Computed values

Pd$_{3}$Zn (space group Pmmm, no. 47) by PBEsol+DMFT → largest lasting magnetic moment of any d shell in the paramagnetic regime 0.028 μB, largest instantaneous d-electron local moment 0.614 μB, quasiparticle mass enhancement factor m*/m$_{b}$ 1.045